Simulation summary

BaLa2NbN4 [Cmcm] by r²SCAN (remark: metallic, and in good metals electrons carry most of the heat) → B/G 2.52, longitudinal acoustic velocity 5.03 km s⁻¹, transverse elastic wave velocity vt 2.56 km s⁻¹, vm 2.87 km s⁻¹, ΘD 322 K, glass limit of κ_lat 0.80 W/m-K
MnRu2As [Fm-3m] by r²SCAN (remark: metallic, and in good metals electrons carry most of the heat) → B/G 2.38, longitudinal acoustic velocity 5.85 km s⁻¹, transverse elastic wave velocity vt 3.04 km s⁻¹, vm 3.40 km s⁻¹, ΘD 425 K, glass limit of κ_lat 1.2 W/m-K
NbCrMnGa [F-43m] by r²SCAN → B/G 1.75, longitudinal acoustic velocity 6.18 km s⁻¹, transverse elastic wave velocity vt 3.52 km s⁻¹, vm 3.91 km s⁻¹, ΘD 485 K, glass limit of κ_lat 1.3 W/m-K
C12H12AlCl2N [P21] by r2SCAN+rVV10 → B/G 2.29, longitudinal acoustic velocity 3.47 km s⁻¹, transverse elastic wave velocity vt 1.82 km s⁻¹, vm 2.03 km s⁻¹, ΘD 273 K, glass limit of κ_lat 0.80 W/m-K